Calculated properties

Sr$_2$CuSi [R3m, rhombohedral] by HISS => DOS near E$_F$ (about ±0.2 eV) 0.506 states/eV per atom
W$_2$InGaO$_8$ [Imm2, orthorhombic] by PBEsol => lowest Γ-point phonon frequency excluding acoustic modes (imaginary reported as negative) 85.21 cm⁻¹
LiTaN$_2$ [I$\bar{4}$2d, tetragonal] by PBEsol => B$_0$ 79 GPa
Li$_2$NaTaS$_4$ [P$\bar{4}$2m, tetragonal], +3% biaxial strain in the (001) plane by GW (G0W0@HSE06) => computed electronic band gap 6.0 eV
TiSnO$_4$ [I4$_1$md, tetragonal] by r2SCAN+D3(BJ)-ATM => volume 11 Å³ per atom
CaRhP [I4$_1$md, tetragonal] by HSE06 => DOS near E$_F$ (about ±0.2 eV) 0.367 states/eV per atom
Mg$_2$Zn$_3$Se$_5$ [R3m, rhombohedral] by PBEsol => ΔH$_f$ -0.9 eV/atom
InGaP$_2$ [Cmmm, orthorhombic] by r2SCAN => maximum phonon frequency at Γ (simulation cell) 379.3 cm⁻¹, mixing energy relative to GaP and InP in the P42/mnm structure 18.00 meV atom⁻¹